Computed values

NiSi (Pmmn), (001) surface, 9.4 Å film by PBEsol => density of states within about 0.2 eV of the Fermi level 0.445 states/eV per atom
hexagonal GaTe, sheet, number of layers: 1 by LDA (remark: doubtful: it includes the strain energy of another functional's geometry) => formation energy -0.26 eV per atom